Computed values

DFT (PBEsol) predicts that an ordered substitutional alloy with Si occupying 1/8 of the Al sites in AlN (aluminum nitride) (P63mc, no. 186) (hexagonal wurtzite, P3m1-symmetric Al7SiN8 cell with no net charge, shear deformation in the (10-10)[-12-10] system, otherwise stress-free) has a shear stress (true) at 21% applied shear strain of 15.2 GPa, a shear stress (true) at 24.5% applied shear strain of 15.5 GPa, a shear stress (true) at 26.2% applied shear strain of 15.2 GPa and a shear stress (true) at 28% applied shear strain of 14.5 GPa.
RPBE gives WSi2 (tungsten disilicide) (I4/mmm, no. 139) (C11b phase, pure shear stress on the (001) plane in the [110] direction) a shear stress (true) at 1.4% applied shear strain of 2.75 GPa, a shear stress (true) at 3.5% applied shear strain of 6.83 GPa, a shear stress (true) at 7% applied shear strain of 13.2 GPa, a shear stress (true) at 10.5% applied shear strain of 19.0 GPa, a shear stress (true) at 14% applied shear strain of 24.3 GPa and a shear stress (true) at 17.5% applied shear strain of 28.6 GPa.